Crystal & Symmetry & Case & Method & Remark & Result \\
\hline
α-quartz SiO2 & P3221 & interstitial O, charge 0, C1 symmetry, local vibrational mode: the 2nd highest of 2, mainly a stretch of Si-O, in a phonon gap & RPBE at r²SCAN's lattice & its lab check passed, but had no case like this; may lie within the host's longitudinal optical band & harmonic vibrational frequency 865 cm⁻¹ \\
clean Si(001)-(2×1) surface & - & band of the Si-H stretch of SiH bonded to Ge and two Si (one mode per cell) at the reacting site after the step Si2H6(g) → Si2H5* + H* (at the two atoms of one dimer (bare Si and bare Ge)), cell area 2.4 nm² & rev-vdW-DF2 & the product may have lower forms & harmonic frequency 2076 cm⁻¹ \\